Calculated properties

compound	symmetry	system	theory	result
CuGeSiP3	Cc	-	DFT-r2SCAN	E_form -0.21 eV/atom
NaZr6Co4As7 (sodium zirconium cobalt arsenide)	#156	-	DFT-r2SCAN	E_form -0.93 eV/atom
ScHfW3C5 (scandium hafnium tungsten carbide)	#51	-	DFT-r2SCAN	calculated bandgap energy 0.00 eV
BaTb2O4	C2/m	-	r2SCAN, of the electrons alone, at long wavelengths	RI 2.019; birefringence δ 0.042
Zr3CCl8	#69	-	DFT-r2SCAN	E_form -1.78 eV/atom
Ti3WN5	P3m1	-	DFT-r2SCAN	bulk modulus K 309 GPa
Ni8O7(O2)	#166	-	r2SCAN+U+rVV10	atomic volume 9.1 Å³/atom
Ge2NbF9	P-3c1	(01-12) surface	r2SCAN+rVV10	surface formation energy 0.19 J/m^2
Ga-Al compound GaAl3	#194	-	DFT-r2SCAN	atomic volume 16.3 Å³/atom
Cu3MoAsSe3	#160	-	DD-r2SCANH with spin-orbit coupling	bandgap difference (lowest direct − fundamental, DD-r2SCANH) 0.46 eV
Ca3RuO6 (calcium ruthenium oxide)	#148	-	DFT-r2SCAN	largest local moment 1.17 Bohr magnetons; spontaneous magnetization 0.17 T; absolute spin polarisation at the Fermi level 100 %; FM stabilisation energy against the most favourable competing order 17 meV per magnetic atom
Hf-Pt compound Hf3Pt	#223	(110) facet	DFT-r2SCAN	vacuum work function 3.33 eV